Simulation summary

| Crystal | Symmetry | System | Theory | Mean nearest-neighbour distance [Å] | Height difference between the highest and lowest nuclei in the film [Å] | Closest atom–atom distance [Å] |
|---|---|---|---|---|---|---|
| rhombohedral NbZrCN | #160 | (11-20) facet, 4.8 Å slab | DFT (PBEsol) | 2.151 | 3.241 | 2.089 |